DFT results

Compound & Symmetry & Case & Method & Remark & Result \\
\hline
bare Co(0001) surface & - & Mo atom (bonded to O and 4 Cl, and to 2 Co of the surface) of intact adsorbed MoOCl4, adsorption density 1.19 nm⁻² & r2SCAN ΔSCF on r2SCAN+rVV10 geometries & not checked against measurements; at best metastable, as a reacted form is lower; about the mean of a spin-split line; less sure for a transition metal in a compound & initial-state part of the Mo 3d5/2 shift (relative to Mo bonded to O and 4 Cl in gaseous MoOCl4, after adding the adsorbate-free surface's work function) -2.83 eV \\
bixbyite In$_{2}$O$_{3}$ & No. 206 & vanadium replacing In, charge +1, spin 1/2, on the In site with 6 O at a mean 2.19 Å, about C2 symmetry, nucleus: V with 6 O at 1.88 to 2.19 Å, part of the defect and with the most spin & PBEsol on HSE06 geometries & transition-metal guests' couplings missed their lab check; the orbital term is left out, and may be large & ⁵¹V isotropic HFCC -91.6 MHz; A$_{dip}$(⁵¹V) (A$_{∥}$ = A$_{iso}$ + 2A_dip) -82.9 MHz \\
NbP & No. 109 & freestanding (100) thin film (t = 0.67 nm), slab of 4 atomic layers, ordered H adlayer (2.6 atoms/nm²) on the top surface, 300 K, transport along [010] & PBEsol on rescaled r2SCAN geometries & not checked against measurements & ballistic Landauer conductance per unit width at μ − E$_{F}$ = -0.2 eV 3.53 G₀/nm; ballistic Landauer conductance per unit width at μ − E$_{F}$ = -0.1 eV 3.34 G₀/nm; ballistic Landauer conductance per unit width at μ − E$_{F}$ = +0.1 eV 3.71 G₀/nm; ballistic Landauer conductance per unit width at μ − E$_{F}$ = +0.2 eV 2.28 G₀/nm \\
Mo3Si & Pm-3n & Re migration by the vacancy mechanism, on Mo's site, paired with a vacancy of Mo, rich limits set by the pure elements or spontaneous vacancies, ignoring other compounds & DFT-r2SCAN & this method missed its lab check; diffusion in real samples may be far faster & diffusion activation energy at the equilibrium vacancy concentration under Mo-rich conditions 5.17 eV; diffusion activation energy at the equilibrium vacancy concentration under Si-rich conditions 4.73 eV \\
Mn diffusion in bulk Rh & - & - & DFT-r2SCAN & this method missed its lab check & overall diffusion activation energy (migration plus any defect formation) 3.62 eV \\
a free-standing (-111) film of 6 cation layers cut from monoclinic (P21/c) HfO2 & - & bare, doped with 2 Sm for Hf and 1 O vacancy per 44 Å² cell, dopants in the second cation layer & one-shot HSE06 on r2SCAN+rVV10 orbitals and geometries & not checked against measurements; includes a move of the O vacancy to the surface & E$_{sol}$(Sm), bixbyite Sm$_{2}$O$_{3}$ consumed, monoclinic HfO$_{2}$ released 0.394 eV per Sm \\
amorphous HfO2 with 6.7 F per nm² & - & Cl atom (bonded to Ta, and to Hf of the surface; one of 2 alike) of intact adsorbed TaCl5, coverage 0.84 per nm² & PBEsol ΔSCF on r2SCAN+rVV10 geometries & not checked against measurements; one small patch, and a learned potential made the glass; the surface is metastable, as it has a lower form & Cl 2p3/2 binding energy shift with respect to the mean Cl bonded to Ta in the free TaCl$_{5}$ molecule (5 atoms) -0.71 eV \\
Ti-doped rock-salt MgO (1 Ti replacing Mg, 1 Mg vacancy, 16 formula units) & - & zero-stress geometry in I4/mmm, lowest-energy atomic arrangement found, axes chosen so that a$_{pc}$ ≤ b$_{pc}$ ≤ c$_{pc}$ & DFT (LDA) & not checked against measurements & lattice parameter a 4.159 Å; b-axis lattice constant 4.159 Å; lattice constant c 4.179 Å; V$_{f}$.u. 18.07 Å^3 \\